Mo1 S4 Ti1 (P$\bar{6}$m2, No. 187), in the WMoS$_{4}$ lattice by PBE+D3(BJ) -> ⟨d$_{NN}$⟩ 2.393 Å, average of the 6 shortest interatomic distances from the Ti site 2.388 Å
MnFe (Pm-3m), +3% uniaxial strain along [111], other dimensions held by PBEsol -> ⟨d$_{NN}$⟩ 2.409 Å, shortest Fe–neighbor distance in the first coordination shell 2.409 Å, d$_{max}$ from Fe to its first coordination shell 2.473 Å